We ran ωB97M-V//r2SCAN+rVV10 with a CCSD(T) cluster correction on the reaction O-Zr(C5H5)(NMe2)2* + H2O + H2O → O-Zr(C5H5)(NMe2)(OH)* + HNMe2 + H2O (co-reactant's ligand exchange; following O-H* + ZrCp(NMe2)3 → O-Zr(C5H5)(NMe2)2* + HNMe2; the grafted Zr is bonded to one O of the surface) on SiO₂(101) surface (α-cristobalite) bearing 4.9 OH/nm² as single silanols (1.63 nm² cell) (remark: not checked against measurements) and found that its joint adsorption energy of the two molecules in the pre-reaction state, bound if negative is -1.22 eV, its E(separated products) − E(separated reactants) is -0.39 eV, its energy change from separated reactants to products still adsorbed on the surface is -1.49 eV and its total desorption energy of the two gaseous products is 1.09 eV.